* Ge2MoO6 in C2/c, (11-1) surface, ending in O over Ge, from the bulk band edges: HSE06 ionization potential (IP) 6.5 eV
* (001)-oriented KNa2FeO3 surface in Pnma, No. 62, outermost layer 2 Na, subsurface O, from the bulk band edges: HSE06 ionization potential (IP) 2.6 eV
* (20-1)-oriented Tl2Sn2S3 surface in C2/c, No. 15, outermost layer TlSnS, subsurface S, from the bulk band edges: r²SCAN+rVV10 ionization potential (IP) 4.5 eV
* dipotassium monofluorophosphate (K2PO3F) in Pnma, No. 62, (101) surface plane, outermost layer 2 O, subsurface K, from the bulk band edges: HSE06 ionization potential (IP) 6.7 eV
* (10-1)-oriented CaY2Se2S2 surface in P2/m, No. 10, outermost layer a half layer of YS2, subsurface Se, from the bulk band edges: r²SCAN+rVV10 ionization potential (IP) 6.2 eV
* CuInTeS in Cc, (110) surface, ending in Te over In, from the bulk band edges: r²SCAN+rVV10 ionization potential (IP) 4.9 eV
* (100)-oriented half-Heusler ZrCoBi surface, outermost layer a half layer of Co, subsurface ZrBi, from the bulk band edges: HSE06 ionization potential (IP) 4.2 eV
* (010)-oriented Fe7(PO4)6 surface in P-1, No. 2, outermost layer O (out of FeO3), subsurface FeO2 (out of FeO3) and P, from the bulk band edges: r²SCAN+U ionization potential (IP) 6.1 eV
* (11-20)-oriented SrNi2F6 surface in P-31m, No. 162, outermost layer 2 F, subsurface F, from the bulk band edges: r²SCAN+U ionization potential (IP) 7.9 eV
* Sr2LaCu2GaO7 in Ima2, (310) surface, ending in Cu over Cu and Sr, from the bulk band edges: HSE06 ionization potential (IP) 5.5 eV
* (001)-oriented SrZnCr(PO4)2 surface in P-1, No. 2, outermost layer Sr, subsurface O, from the bulk band edges: r²SCAN+U ionization potential (IP) 3.1 eV
* (110)-oriented Ag2BeSnS4 surface in I-42m, No. 121, outermost layer a half layer of Ag, subsurface S, from the bulk band edges: r2SCAN ionization potential (IP) 5.9 eV
* ZnGaON in Pca21, (110) surface, ending in ZnO over ZnO, from the bulk band edges: r2SCAN ionization potential (IP) 6.0 eV
* (11-2)-oriented BaMg2Si2O7 surface in C2/c, No. 15, outermost layer Ba, subsurface BaO and 4 O, from the bulk band edges: HSE06 ionization potential (IP) 7.1 eV
* (010)-oriented monoclinic copper(II) niobate surface in P21/c, No. 14, outermost layer a half layer of Cu, subsurface O, O, Nb, O, O, Nb, O, O, Cu and O, from the bulk band edges: r2SCAN ionization potential (IP) 6.5 eV
* (10-10)-oriented Ba3P6O6N8 surface in P-3, No. 147, outermost layer P, subsurface O, from the bulk band edges: HSE06 ionization potential (IP) 5.7 eV